Ti2ZrMoSe8 [C2/m], two-dimensional crystal, 2 layers by rVV10 -> cleavage energy Ecl 0.47 J/m²
Ca2FeO3Br [P4/nmm], two-dimensional crystal, 2 layers by r2SCAN+rVV10 (remark: not the ground state) -> cleavage energy Ecl 0.30 J/m²
Hf3S2SeTe3 [R3], sheet, 1 layer by r2SCAN+D3(BJ) -> cleavage energy Ecl 0.33 J/m²
GaSe2 [P-1], sheet, 2 layers by HSE06+D3 -> cleavage energy Ecl 0.21 J/m²
MnSeTe [P3m1], two-dimensional crystal, 2 layers by r2SCAN+rVV10 -> cleavage energy Ecl 0.44 J/m²
CdI2 [R-3m], two-dimensional crystal, 2 layers by r2SCAN+D3(BJ) -> cleavage energy Ecl 0.20 J/m²
BiIn2SbTe6 [Pm], two-dimensional crystal, 2 layers by rVV10 -> cleavage energy Ecl 0.44 J/m²
As2Se3 [C2/m], two-dimensional crystal, 2 layers by PET-OMat-S+D3(BJ) (machine-learned potential) -> cleavage energy Ecl 0.50 J/m²
NbMoS4 [Cm], two-dimensional crystal, 2 layers by r2SCAN+D3(BJ) -> cleavage energy Ecl 0.52 J/m²
ZrS3 [P21/m], sheet, 2 layers by HSE06+D3 -> cleavage energy Ecl 0.26 J/m²
BaPb2C2O6F2 [R-3m], sheet, 2 layers by rVV10 -> cleavage energy Ecl 0.57 J/m²
InSbS [C2/m], sheet, 4 layers by rVV10 -> cleavage energy Ecl 0.39 J/m²
PdSnSe3 [P2_1/m], two-dimensional crystal, 2 layers by rVV10 -> cleavage energy Ecl 0.47 J/m²
WSnS4 [Pmmn], two-dimensional crystal, 3 layers by LDA -> cleavage energy Ecl 0.35 J/m²
ScOI [C2/m], two-dimensional crystal, 1 layer by rVV10 -> cleavage energy Ecl 0.29 J/m²
W4SnS10 [Cm], two-dimensional crystal, 1 layer by r2SCAN+D3(BJ) -> cleavage energy Ecl 0.42 J/m²